Simulation summary

MoO2Br2* dissociation to MoO2Br* + Br* on CO/Mo(110) with 10.7 CO species/nm², lateral cell area: 1.12 nm² / rev-vdW-DF2 (remark: the saddle has no imaginary mode on a rigid slab) / Mo-Br bond length in the transition state (breaking bond) 3.54 Å / Bader charge on the adsorbate in the transition state (net) -1.07 e / zero-point energy correction to the forward activation energy 0.01 eV